Simulation summary

P63mc BeO(10-10) on Fd-3m Si(100) by r2SCAN+rVV10 with HSE06 band edges -> band offset VBM(film) − VBM(substrate) -4.73 eV, band offset CBM(film) − CBM(substrate) 3.74 eV
GaAs(110) [F4̄3m] on MgGeN₂(010) [Pna2₁] by r2SCAN+rVV10 with HSE06 band edges -> band offset VBM(film) − VBM(substrate) 1.94 eV, band offset CBM(film) − CBM(substrate) -0.919 eV
Fm-3m CaS(100) on Pnma SrSnO3(010) by r2SCAN+rVV10 with HSE06 band edges -> band offset VBM(film) − VBM(substrate) 1.76 eV, band offset CBM(film) − CBM(substrate) 1.58 eV
Mg₃Sb₂(0001) [P3̄m1] on RbTmO₂(101̄4) [R3̄m] by r2SCAN+rVV10 with HSE06 band edges (remark: 4f levels left out) -> band offset VBM(film) − VBM(substrate) 3.56 eV, band offset CBM(film) − CBM(substrate) -1.04 eV
PbO(100) [Pbcm] on AlP(110) [F4̄3m] by r2SCAN+rVV10 with HSE06 band edges -> band offset VBM(film) − VBM(substrate) 0.531 eV, band offset CBM(film) − CBM(substrate) 1.17 eV
LiCl(100) [Fm3̄m] on BiGaO₃(100) [Pcca] by r2SCAN+rVV10 with HSE06 band edges -> band offset VBM(film) − VBM(substrate) -0.944 eV, band offset CBM(film) − CBM(substrate) 4.01 eV
MgF₂(100) [P4₂/mnm] on Si₃N₄(101̄0) [P6₃/m], fit 2 by r2SCAN+rVV10 with HSE06 band edges -> band offset VBM(film) − VBM(substrate) -3.77 eV, band offset CBM(film) − CBM(substrate) 0.0678 eV
AlAs(110) [F4̄3m] on Ga₂AsP(100) [P4̄m2] [zincblende (110)] by r2SCAN+rVV10 with HSE06 band edges -> band offset VBM(film) − VBM(substrate) -0.363 eV, band offset CBM(film) − CBM(substrate) -0.143 eV